Computed values

crystal & symmetry & system & method & result \\
\hline
SnGeSi$_4$ & I-4m2 & 1:1 superlattice & GFN1-xTB (tight binding) & G$_H$ 32.36 GPa; E$_{VRH}$ 85.32 GPa; maximum zone-centre vibrational frequency of the computational cell 454.7 cm-1; Hill-averaged Poisson ratio 0.318; empirically predicted hardness H$_V$ 4.886 GPa; speed of sound (longitudinal, polycrystalline) 5.861 km s⁻¹ \\
ZnCd$_2$Se$_2$Te & Imm2 & - & Stillinger-Weber (force field) & G$_H$ 27.57 GPa; E$_{VRH}$ 70.81 GPa; maximum zone-centre vibrational frequency of the computational cell 301.4 cm-1; Hill-averaged Poisson ratio 0.284; speed of sound (longitudinal, polycrystalline) 4.002 km s⁻¹; transverse sound velocity v$_t$ of the polycrystalline aggregate 2.197 km s⁻¹ \\
BaNiPdAs2 & P2/m & 2 + 2 superlattice & PET-OMat-S (machine-learned potential) & G$_H$ 24.35 GPa; E$_{VRH}$ 62.91 GPa \\
BiLi$_2$SbS$_4$ & P4/mmm & 1:1 superlattice & MACE-MPA-0 (machine-learned potential) & G$_H$ 33.07 GPa; E$_{VRH}$ 84.04 GPa; second-order elastic constant C$_{11}$ 127.0 GPa; second-order elastic constant C$_{12}$ 21.97 GPa; second-order elastic constant C$_{13}$ 23.73 GPa; second-order elastic constant C$_{33}$ 160.6 GPa \\
AlGaSbAs & Pm & 1:1 superlattice & PET-OMAD-S (machine-learned potential) & G$_H$ 32.30 GPa; E$_{VRH}$ 81.23 GPa; Hill-averaged Poisson ratio 0.257; empirically predicted hardness H$_V$ 4.877 GPa; speed of sound (longitudinal, polycrystalline) 4.571 km s⁻¹; transverse sound velocity v$_t$ of the polycrystalline aggregate 2.612 km s⁻¹ \\
Bi$_2$SnInCu$_2$Pd$_2$ & P3m1 & 1:1 superlattice & PET-MAD-S 1.6 (machine-learned potential) & G$_H$ 24.54 GPa; E$_{VRH}$ 67.27 GPa; second-order elastic constant C$_{11}$ 108.7 GPa; second-order elastic constant C$_{12}$ 80.23 GPa; second-order elastic constant C$_{13}$ 67.94 GPa; second-order elastic constant C$_{33}$ 129.4 GPa \\
Bi2FeRuO6 & R3 & 1 + 1 superlattice & SevenNet-0 (machine-learned potential) & G$_H$ 27.11 GPa; E$_{VRH}$ 73.46 GPa; maximum zone-centre vibrational frequency of the computational cell 507.3 cm-1; Hill-averaged Poisson ratio 0.355; speed of sound (longitudinal, polycrystalline) 3.775 km s⁻¹; transverse sound velocity v$_t$ of the polycrystalline aggregate 1.790 km s⁻¹ \\
rock-salt ScN & - & - & SevenNet-l3i5 (machine-learned potential) & G$_H$ 139.9 GPa; E$_{VRH}$ 339.9 GPa; second-order elastic constant C$_{11}$ 373.7 GPa; second-order elastic constant C$_{12}$ 110.8 GPa; second-order elastic constant C$_{44}$ 145.9 GPa; Hill-averaged Poisson ratio 0.214 \\
GaInPAs & Pmm2 & 1:1 superlattice & BLYP & G$_H$ 32.57 GPa; E$_{VRH}$ 80.03 GPa; Hill-averaged Poisson ratio 0.229; empirically predicted hardness H$_V$ 4.918 GPa; speed of sound (longitudinal, polycrystalline) 4.518 km s⁻¹; transverse sound velocity v$_t$ of the polycrystalline aggregate 2.680 km s⁻¹ \\
La2Pt2SiGe & Imm2 & 1 + 1 superlattice & PET-OMat-S (machine-learned potential) & G$_H$ 22.42 GPa; E$_{VRH}$ 62.53 GPa; maximum zone-centre vibrational frequency of the computational cell 331.1 cm-1; Hill-averaged Poisson ratio 0.394; speed of sound (longitudinal, polycrystalline) 3.720 km s⁻¹; transverse sound velocity v$_t$ of the polycrystalline aggregate 1.553 km s⁻¹ \\
PdPtGeSi & Pm & 1 + 1 superlattice & PET-OMAD-S (machine-learned potential) & G$_H$ 57.60 GPa; E$_{VRH}$ 154.1 GPa; maximum zone-centre vibrational frequency of the computational cell 378.1 cm-1 \\
Al$_2$SbAs & P-4m2 & 3:3 superlattice & PET-OMAD-S (machine-learned potential) & G$_H$ 30.61 GPa; E$_{VRH}$ 78.09 GPa \\
alpha-BeCl$_2$ & Ibam & - & r2SCAN+rVV10 & G$_H$ 8.66 GPa; E$_{VRH}$ 21.57 GPa; Hill-averaged Poisson ratio 0.244 \\
CoCu & P4/mmm & 1 + 1 superlattice & EAM (force field) & G$_H$ 61.83 GPa; E$_{VRH}$ 162.6 GPa; Hill-averaged Poisson ratio 0.315; speed of sound (longitudinal, polycrystalline) 5.075 km s⁻¹; transverse sound velocity v$_t$ of the polycrystalline aggregate 2.636 km s⁻¹; elastic Debye temperature θ$_D$ 389.9 K \\
ZnMgPI & Pm & 1:1 superlattice & SevenNet-l3i5 (machine-learned potential) & G$_H$ 12.38 GPa; E$_{VRH}$ 32.52 GPa \\
SrH$_2$ & Fm-3m & - & PBEsol & G$_H$ 25.64 GPa; E$_{VRH}$ 62.80 GPa; second-order elastic constant C$_{11}$ 72.14 GPa; second-order elastic constant C$_{12}$ 20.94 GPa; second-order elastic constant C$_{44}$ 25.67 GPa; Hill-averaged Poisson ratio 0.225 \\